First-principles data

When Rh₅ZnAl₄ (space group P4/mmm) is calculated with r²SCAN, the elastic tensor component C11 is 363 GPa, the elastic tensor component C12 is 137 GPa, the elastic tensor component C13 is 138 GPa, the elastic tensor component C33 is 353 GPa, the elastic tensor component C44 is 120 GPa and the elastic tensor component C66 is 121 GPa.
We ran r2SCAN+rVV10 on Sr2SnSe3 (space group C2/c) and found that its elastic tensor component C11 is 94.7 GPa, its elastic tensor component C12 is 11.4 GPa, its elastic tensor component C13 is 32.9 GPa, its elastic tensor component C22 is 98.4 GPa, its elastic tensor component C23 is 11.2 GPa and its elastic tensor component C33 is 92.7 GPa.
When Ni₂IrZn₄ (space group I4/mmm) is calculated with r²SCAN, the elastic tensor component C11 is 227 GPa, the elastic tensor component C12 is 114 GPa, the elastic tensor component C13 is 141 GPa, the elastic tensor component C33 is 171 GPa, the elastic tensor component C44 is 107 GPa and the elastic tensor component C66 is 83.5 GPa.
When Ca2Zn3Ga (space group Cm) is calculated with r²SCAN, the elastic tensor component C11 is 83.4 GPa, the elastic tensor component C12 is 29.3 GPa, the elastic tensor component C13 is 34.8 GPa, the elastic tensor component C22 is 125 GPa, the elastic tensor component C23 is 24.0 GPa and the elastic tensor component C33 is 91.4 GPa.
We ran r2SCAN+rVV10 on BaSn₃Te₄ (space group Cmmm) and found that its elastic tensor component C11 is 75.7 GPa, its elastic tensor component C12 is 6.1 GPa, its elastic tensor component C13 is 45.8 GPa, its elastic tensor component C22 is 115 GPa, its elastic tensor component C23 is 4.6 GPa and its elastic tensor component C33 is 71.6 GPa.
When Y₃Sc₄Ir₄ (space group Immm) is calculated with r²SCAN, the elastic tensor component C11 is 135 GPa, the elastic tensor component C12 is 96.2 GPa, the elastic tensor component C13 is 95.5 GPa, the elastic tensor component C22 is 143 GPa, the elastic tensor component C23 is 78.6 GPa and the elastic tensor component C33 is 168 GPa.
We ran r2SCAN+U on CrTiO₄ (space group C2/m) and found that its elastic tensor component C46 is -10.7 GPa.
We ran r2SCAN+U on BaMn₂(PO₄)₂ (space group R3̄) and found that its elastic tensor component C15 is -1.4 GPa.
We ran r2SCAN+U on NbVO₄ (space group Cmm2) and found that its elastic tensor component C11 is 475 GPa, its elastic tensor component C12 is 54.8 GPa, its elastic tensor component C13 is 209 GPa, its elastic tensor component C22 is 312 GPa, its elastic tensor component C23 is 115 GPa and its elastic tensor component C33 is 337 GPa.
We ran r²SCAN on Y2CoRhGa4 (space group Amm2) and found that its elastic tensor component C11 is 135 GPa, its elastic tensor component C12 is 117 GPa, its elastic tensor component C13 is 64.7 GPa, its elastic tensor component C22 is 165 GPa, its elastic tensor component C23 is 68.5 GPa and its elastic tensor component C33 is 119 GPa.
We ran r²SCAN on NaCdSbS₃ (space group C2/c) and found that its elastic tensor component C44 is 12.8 GPa, its elastic tensor component C55 is 15.1 GPa, its elastic tensor component C66 is 17.1 GPa, its elastic tensor component C15 is -0.1 GPa, its elastic tensor component C25 is -0.5 GPa and its elastic tensor component C35 is 0.6 GPa.
When Y₂AlGe₆ (space group C2/m) is calculated with r²SCAN, the elastic tensor component C11 is 115 GPa, the elastic tensor component C12 is 80.0 GPa, the elastic tensor component C13 is 47.0 GPa, the elastic tensor component C22 is 128 GPa, the elastic tensor component C23 is 39.9 GPa and the elastic tensor component C33 is 160 GPa.